Simulation summary

Within r2SCAN+D3(BJ), Zn incorporated on the Cu sublattice in CaCu2Si (P6_3/mmc) (site fraction 1/16) (remark: doubtful) is found to have a mean density of states in a window of roughly ±0.4 eV centred on EF of 0.306 states/eV per atom.
Ta2Pd9Ga (P4/mmm) was studied in SOGGA, where its mean density of states in a window of roughly ±0.4 eV centred on EF equals 0.705 states/eV per atom.
Within r²SCAN, Ta incorporated on the Zr sublattice in Zr4NbGa3 (I4/mcm) (Ta doping level: 6.25%) is found to have a mean density of states in a window of roughly ±0.4 eV centred on EF of 0.877 states/eV per atom.
Within r²SCAN, TaNbNi10 (P-1) is found to have a mean density of states in a window of roughly ±0.4 eV centred on EF of 0.902 states/eV per atom and a mixing energy relative to TaNi5 and NbNi5 in the C2/m structure of -0.034 meV per atom.
Within r²SCAN, Ta incorporated on the Hf sublattice (site 4 of 4) in Hf7C3 (R-3m) (site fraction 1/28) is found to have a mean density of states in a window of roughly ±0.4 eV centred on EF of 0.549 states/eV per atom.
Neutral interstitial Ga in CaPd2GaGe (P4/nmm) (30 atoms per supercell) was studied in GGA-PBEsol, where its mean density of states in a window of roughly ±0.4 eV centred on EF equals 0.485 states/eV per atom.
Within r²SCAN, Hf incorporated on the Ca sublattice in CaFe2Ni3 (P6/mmm) (site fraction 1/6) is found to have a mean density of states in a window of roughly ±0.4 eV centred on EF of 0.558 states/eV per atom, a spin polarization around the Fermi energy of -46.86 % and a largest on-site spin moment of 3.024 μ_B.
Al4Ta2C5 (C2/m) was studied in r2SCAN+SOC, where its mean density of states in a window of roughly ±0.4 eV centred on EF equals 0.136 states/eV per atom.
Within HSEsol, the neutral Pd vacancy (next to 2 Al, 6 Pd and 4 Sc) in Sc2Pd5Al (Pbam) (32 atoms per supercell) is found to have a mean density of states in a window of roughly ±0.4 eV centred on EF of 0.376 states/eV per atom.
Bi substituting for As in Hf4C2AsS (P-6m2) (1 in 4) was studied in GGA-PBEsol, where its mean density of states in a window of roughly ±0.4 eV centred on EF equals 0.330 states/eV per atom.
Within GGA-PBEsol, Mo3As (Pm-3n) is found to have a mean density of states in a window of roughly ±0.4 eV centred on EF of 0.661 states/eV per atom, a G_VRH of 97.70 GPa, a VRH Young's modulus of 259.6 GPa, an elastic stiffness coefficient c11 of 403.6 GPa, an elastic stiffness coefficient c12 of 177.2 GPa and an elastic stiffness coefficient c44 of 88.57 GPa.
Zr incorporated on the Sc sublattice (site 2 of 2) in LaYSc6 (P-6m2) (Zr doping level: 16.7%) was studied in r2SCAN+rVV10, where its mean density of states in a window of roughly ±0.4 eV centred on EF equals 1.504 states/eV per atom.
A neutral Ta vacancy (14-fold site) in Ta4Nb3W (P4/mmm) (32-atom cell) was studied in r²SCAN, where its mean density of states in a window of roughly ±0.4 eV centred on EF equals 1.213 states/eV per atom.
Sc incorporated on the Al sublattice (6-fold site) in Pt2Al3 (P-3m1) (site fraction 1/18) was studied in HSE, where its mean density of states in a window of roughly ±0.4 eV centred on EF equals 0.180 states/eV per atom.
Neutral interstitial Au in Ba2Pt3AuGa4 (P-4m2) (30 atoms per supercell) was studied in rMS-RPBEl, where its mean density of states in a window of roughly ±0.4 eV centred on EF equals 0.480 states/eV per atom.
Within GGA-PBEsol, a neutral Hf antisite on the Ni site in HfNi4Si2 (P4_2/mnm) (28 atoms per supercell) is found to have a mean density of states in a window of roughly ±0.4 eV centred on EF of 0.680 states/eV per atom.
Within HSE, neutral interstitial Zr in Al4HfZr2C6 (R-3m) (52 atoms per supercell) is found to have a mean density of states in a window of roughly ±0.4 eV centred on EF of 0.054 states/eV per atom.
Within rMS-RPBEl, W incorporated on the Bi sublattice in Sc5Bi3S (P6_3/mcm) (W doping level: 16.7%) is found to have a mean density of states in a window of roughly ±0.4 eV centred on EF of 0.612 states/eV per atom.
Ru4NiPt3Al8 (I4/mmm) was studied in r²SCAN, where its mean density of states in a window of roughly ±0.4 eV centred on EF equals 0.191 states/eV per atom and its mixing energy relative to RuPtAl2 and RuNiAl2 in the P4/mmm structure equals -0.256 meV per atom.
Within rev-vdW-DF2, a neutral Sn vacancy (site 1 of 2) in CuGaSn3O8 (Cm) (26-atom cell) is found to have a mean density of states in a window of roughly ±0.4 eV centred on EF of 0.344 states/eV per atom.
Cl incorporated on the B sublattice in dinickel boride (I4/mcm) (site fraction 1/8) was studied in r2SCAN+SOC, where its mean density of states in a window of roughly ±0.4 eV centred on EF equals 0.571 states/eV per atom.
Within HSE, Mg6InGa5 (C2/m) is found to have a mean density of states in a window of roughly ±0.4 eV centred on EF of 0.302 states/eV per atom.
Within LDA, Sc5SbTe5 (P-1) is found to have a mean density of states in a window of roughly ±0.4 eV centred on EF of 0.443 states/eV per atom.
Within optB86b-vdW, the neutral Ta vacancy in TaSnSe2 (P6_3/mmc) (32 atoms per supercell) is found to have a mean density of states in a window of roughly ±0.4 eV centred on EF of 0.465 states/eV per atom.
P incorporated on the C sublattice in Sc8C2N3 (C2/m) (site fraction 1/4) was studied in BEEF-vdW, where its mean density of states in a window of roughly ±0.4 eV centred on EF equals 0.533 states/eV per atom.
P incorporated on the Ge sublattice (site 4 of 7) in SnGe5 (Pmm2) (site fraction 1/20) was studied in r²SCAN, where its mean density of states in a window of roughly ±0.4 eV centred on EF equals 0.157 states/eV per atom.
As substituting for Nb in Nb3Te (Pm-3n) (2.08% As) was studied in HSE, where its mean density of states in a window of roughly ±0.4 eV centred on EF equals 0.431 states/eV per atom.
Bi incorporated on the Ti sublattice (site 3 of 3) in Hf2ZrTi3N6 (Cm) (Bi doping level: 16.7%) was studied in r2SCAN+rVV10, where its mean density of states in a window of roughly ±0.4 eV centred on EF equals 0.368 states/eV per atom.
Within HSEsol, Ta incorporated on the Hf sublattice in Cu2HfP2 (P-3m1) (site fraction 1/6) is found to have a mean density of states in a window of roughly ±0.4 eV centred on EF of 0.168 states/eV per atom.
Within r²SCAN, Ga incorporated on the B sublattice in Mg2CrRh5B2 (P4/mbm) (site fraction 1/8) (remark: not the ground state) is found to have a mean density of states in a window of roughly ±0.4 eV centred on EF of 0.471 states/eV per atom, a spin polarization around the Fermi energy of 37.50 %, a net μ_spin per cell of 10.86 μ_B and a largest on-site spin moment of 2.939 μ_B.
Within GGA-PBEsol, CoIn (P6/mmm) is found to have a mean density of states in a window of roughly ±0.4 eV centred on EF of 1.098 states/eV per atom, a spin polarization around the Fermi energy of -59.54 % and a largest on-site spin moment of 0.924 μ_B.
Within rev-vdW-DF2, In incorporated on the Bi sublattice in Zr2BiAs (P6_3/mmc) (site fraction 1/8) is found to have a mean density of states in a window of roughly ±0.4 eV centred on EF of 0.476 states/eV per atom.